First-principles data

We ran DFT (LDA) on Zr8N2O [C2/m] and found that its N(E) within ~0.4 eV of EF is 0.644 states/eV per atom.
We ran HSEsol+SOC on lithium incorporated on the gallium sublattice (Li_Ga) in V2GaC [P63/mmc] (substituted fraction x = 1/8) and found that its N(E) within ~0.4 eV of EF is 0.405 states/eV per atom.
We ran DFT-r2SCAN on Fe2CoPd9 [P4/mmm] and found that its N(E) within ~0.4 eV of EF is 0.767 states/eV per atom, its spin polarization near the Fermi level is -45.50 % and its largest atomic spin magnetic moment is 3.575 μ_B.
We ran DFT (LDA) on Mn substituting for Ni in MoNiAl10 [R-3] (1 in 4) and found that its N(E) within ~0.4 eV of EF is 0.473 states/eV per atom.
We ran SOGGA on Sc8P2TeSeS4 [C2/m] and found that its N(E) within ~0.4 eV of EF is 0.470 states/eV per atom.
We ran r2SCAN-L on calcium incorporated on the lanthanum sublattice (CaLa) in La2Ir4CuP3 [P-4m2] (substituted fraction x = 1/6) and found that its N(E) within ~0.4 eV of EF is 0.375 states/eV per atom.
When the neutral cobalt vacancy (VCo) in YCo2Si2 [I4/mmm] (periodic cell with 25 atoms) is calculated with DFT-PBEsol, the N(E) within ~0.4 eV of EF is 0.569 states/eV per atom.
We ran DFT-r2SCAN on a neutral hydrogen interstitial (H_i) in Zr2IrNi3Si4 [P-4m2] (periodic cell with 40 atoms) and found that its N(E) within ~0.4 eV of EF is 0.391 states/eV per atom.
When Ta11MoMn4Ga8C8 [P3m1] is calculated with DFT-HSE06, the N(E) within ~0.4 eV of EF is 0.269 states/eV per atom, the spin polarization near the Fermi level is -18.17 % and the largest atomic spin magnetic moment is 2.965 μ_B.
When Y4Co3NiSn2 [Cm] is calculated with DFT-HSE06, the N(E) within ~0.4 eV of EF is 0.387 states/eV per atom, the spin polarization near the Fermi level is 1.22 % and the largest atomic spin magnetic moment is 1.752 μ_B.
We ran DFT-HSE06 on phosphorus incorporated on the tellurium sublattice (PTe) in Nb5Te4 [I4/m] (substituted fraction x = 1/12) and found that its N(E) within ~0.4 eV of EF is 0.428 states/eV per atom.
When phosphorus incorporated on the sulfur sublattice (PS) in PdS [P-3m1] (doped at 1 in 18, biaxially strained by +2% in the (0001) plane) is calculated with DFT-PBEsol, the N(E) within ~0.4 eV of EF is 0.555 states/eV per atom.
We ran DFT-HSE06 on AuAl [Pnma] and found that its N(E) within ~0.4 eV of EF is 0.203 states/eV per atom.
When cobalt incorporated on the nickel sublattice (CoNi) in hexagonal Ni3N (substituted fraction x = 1/18) is calculated with r2SCAN+rVV10, the N(E) within ~0.4 eV of EF is 0.715 states/eV per atom.
When a neutral Sr-on-Bi antisite (4-fold site) in SrPd2Bi2 [P-1] (30-atom cell) is calculated with BEEF-vdW, the N(E) within ~0.4 eV of EF is 0.470 states/eV per atom.
We ran HISS on Pt6CuAgZn [Fmm2] and found that its N(E) within ~0.4 eV of EF is 0.475 states/eV per atom and its ΔH_mix relative to Pt6Cu2Zn (Fmmm) and Pt6Ag2Zn (Fmmm) is 12.60 meV atom⁻¹.
When gallium incorporated on the tantalum sublattice (GaTa) in WC-type TaN (substituted fraction x = 1/18) is calculated with vdW-DF-cx, the N(E) within ~0.4 eV of EF is 0.253 states/eV per atom.
When TaRuPt2 [P4/mmm] is calculated with HSE03, the N(E) within ~0.4 eV of EF is 0.463 states/eV per atom.
We ran r2SCAN+D3(BJ) on the neutral selenium vacancy (VSe) (site 1 of 3) in PtNb2Se6 [C2/m] (periodic cell with 27 atoms) and found that its N(E) within ~0.4 eV of EF is 0.296 states/eV per atom.
We ran DFT-HSE06 on BaYIn2 [P4/mmm] and found that its N(E) within ~0.4 eV of EF is 0.535 states/eV per atom.
We ran AM05 on Mo substituting for Cr in HfZrCr4 [F-43m] (1 in 16) and found that its N(E) within ~0.4 eV of EF is 0.796 states/eV per atom.
When a neutral Pt vacancy in PtCuAl2 [Fm-3m] (32-atom cell) is calculated with optB88-vdW, the N(E) within ~0.4 eV of EF is 0.241 states/eV per atom.
We ran WC on Hf2WTiO8 [Cmm2] and found that its N(E) within ~0.4 eV of EF is 0.355 states/eV per atom, its spin polarization near the Fermi level is 60.22 % and its largest atomic spin magnetic moment is 1.027 μ_B.
We ran DFT-r2SCAN on the neutral gallium vacancy (VGa) in Mg7In2Ga [P3m1] (periodic cell with 70 atoms) and found that its N(E) within ~0.4 eV of EF is 0.343 states/eV per atom.
We ran DFT-r2SCAN on In2SnGeTe4 [P2/m] and found that its N(E) within ~0.4 eV of EF is 0.386 states/eV per atom.
When indium incorporated on the gold sublattice (InAu) (site 2 of 5) in TiAu9 [C2/m] (substituted fraction x = 1/27) is calculated with DFT-r2SCAN, the N(E) within ~0.4 eV of EF is 0.411 states/eV per atom.
When Ca4IrRh2PtSi4 [Pm] is calculated with TPSS, the N(E) within ~0.4 eV of EF is 0.499 states/eV per atom.
When In4HgSeTe2 [P2/m] is calculated with DFT (LDA), the N(E) within ~0.4 eV of EF is 0.360 states/eV per atom.
We ran LAK on Co8Fe4SiGe3 [Pm-3m] and found that its N(E) within ~0.4 eV of EF is 0.188 states/eV per atom, its spin polarization near the Fermi level is 62.24 %, its largest atomic spin magnetic moment is 3.172 μ_B and its ΔH_mix relative to Co2FeSi (Fm-3m) and Co2FeGe (Fm-3m) is 2.113 meV atom⁻¹.
We ran DFT-PBEsol on Ti6ZnSn [Pm-3] and found that its N(E) within ~0.4 eV of EF is 1.308 states/eV per atom.
We ran mBEEF on gold incorporated on the magnesium sublattice (Au_Mg) (4-fold site) in MgV2O4 [R3m] (substituted fraction x = 1/4) and found that its N(E) within ~0.4 eV of EF is 0.357 states/eV per atom, its spin polarization near the Fermi level is 100 %, its net spin magnetic moment per cell is 15 μ_B and its largest atomic spin magnetic moment is 2.028 μ_B.
When PdPt11Te6 [Cm] (middle dopant–dopant configuration) is calculated with r2SCAN+SOC, the N(E) within ~0.4 eV of EF is 0.450 states/eV per atom.